DFT results

According to PET-OMAD-S (machine-learned potential), BaP (C2/m) has a formation energy of -1.0 eV per atom.
According to PET-OMat-S (machine-learned potential), Hf2TlN (P6_3/mmc) has a formation energy of -0.9 eV per atom.
At the HSE06 level, InAl3AsSb3 (Pm) shows a formation energy of -0.3 eV per atom.
At the SCAN+rVV10 level, La2TeSeS (P2/m) shows a formation energy of -2.0 eV per atom.
According to revTPSS, La2Rh3Ni (R-3m) has a formation energy of -0.6 eV per atom.
According to r2SCAN+SOC, InGaTe (P3m1) has a formation energy of -0.2 eV per atom.
At the vdW-DF3-opt2 level, BeZn4SeTe4 (Imm2) shows a formation energy of -0.4 eV per atom.
According to r2SCAN, NiPt5Fe2 (I4/mmm) has a formation energy of -0.3 eV per atom.
According to r2SCAN, AuGaS2 (I-42m) has a formation energy of -0.5 eV per atom.
According to PET-OMat-S (machine-learned potential), CaPdZn (Imma) has a formation energy of -0.6 eV per atom.
At the r2SCAN level, CaTlO6Br (P312) shows a formation energy of -0.7 eV per atom.
At the LDA level, BS (P-3m1) shows a formation energy of -0.5 eV per atom.
At the HSE06 level, BaMgPt2Zn (I-4m2) shows a formation energy of -0.8 eV per atom.
At the r2SCAN level, Zr4Si4Se3S (I4mm) shows a formation energy of -1.2 eV per atom.
At the MACE-MPA-0 (machine-learned potential) level, CsAgCdO2 (C2/m) shows a formation energy of -0.9 eV per atom.
At the OFR2 level, Ir2CoGa (P4/mmm) (remark: not the ground state) shows a formation energy of -0.1 eV per atom.
At the LDA level, Ta3Ir5 (Amm2) (remark: doubtful: it includes the strain energy of another functional's geometry) shows a formation energy of -0.6 eV per atom.
According to HSE06, ScCd2 (P6/mmm) has a formation energy of -0.3 eV per atom.
According to HSE06, LaSeO3H (P21/m) has a formation energy of -1.6 eV per atom.
According to PBEsol, ScHfSnN (P-6m2) has a formation energy of -1.3 eV per atom.
According to LDA, Mg2PbS3 (P-3m1) (remark: doubtful: it includes the strain energy of another functional's geometry) has a formation energy of -1.3 eV per atom.
At the r2SCAN level, TiTaWAl (Pmmm) shows a formation energy of -0.1 eV per atom.
At the LDA level, Ag2HgSiSe3Te (Cm) shows a formation energy of -0.2 eV per atom.
According to r2SCAN, Mg2TeSe (P4/mmm) ((3,3) superlattice) has a formation energy of -1.2 eV per atom.
According to LDA, Cs2SnBr4I2 (I4/mmm) has a formation energy of -1.5 eV per atom.
At the LDA level, YSc2In3Se6 (C2/m) (remark: doubtful: it includes the strain energy of another functional's geometry) shows a formation energy of -1.2 eV per atom.
At the HSE06 level, Ga7N3Sb3As (P1) shows a formation energy of -0.1 eV per atom.
At the HSE06 level, chalcopyrite CuGaSe2 (I-42d) shows a formation energy of -0.6 eV per atom. When CuGaSe2 (I-42d) is measured, the formation enthalpy is -316.6 kJ/mol, or -0.8203 eV/atom.
At the AM05 level, ZrPt5As (P4/mmm) (remark: doubtful: it includes the strain energy of another functional's geometry) shows a formation energy of -0.7 eV per atom.
At the MACE-MPA-0 (machine-learned potential) level, NaTlSSe (I2_12_12_1) (remark: doubtful: it relaxed to a cell whose proportions differ from the given one's by over 8%) shows a formation energy of -0.6 eV per atom.
According to PET-MAD-S 1.6 (machine-learned potential), TiHfSb (I4/mmm) has a formation energy of -0.5 eV per atom.
According to r2SCAN, C3Si5Ge8 (R3m) has a formation energy of 0.4 eV per atom.